r²SCAN run on SrLa₂Zn (space group P4mm) finished: net magnetic moment μ = 0.00 Bohr magnetons per atom